* the reaction Al(N(CH3)2)3* + TaI5* → Al(N(CH3)2)3I* + TaI4* on Al-terminated Al3Ta(110): rev-vdW-DF2 Ta-I bond length in the transition state (breaking bond) 3.04 Å, Al-I bond length in the transition state (forming bond) 3.16 Å, magnitude of the imaginary vibrational wavenumber at the saddle point, slab kept rigid 35 cm⁻¹, Q_ads^TS (Bader, net) -2.49 e, ΔZPE‡ (forward) 0.02 eV